Calculated properties

| formula | space group | case | theory | remark | result |
|---|---|---|---|---|---|
| Mo3Si | Pm-3n | C bound to the Si vacancy, C coordinated by 6 Mo | r²SCAN+rVV10 on rescaled r²SCAN geometries | not checked against measurements | binding energy of interstitial carbon to the vacancy excluding ZPE (positive for attraction) 2.74 eV; vacancy trap binding energy for the carbon interstitial (attraction positive, r2SCAN ZPVE included) 2.80 eV |
| AlTiN2 | I41/amd | C bound to the N vacancy, C adjacent to 3 Al and 3 Ti | r2SCAN | not checked against measurements | binding energy of interstitial carbon to the vacancy excluding ZPE (positive for attraction) 6.76 eV; binding energy Eb between the vacancy and the C interstitial (zero-point vibrations included, positive if binding is favourable) 6.79 eV |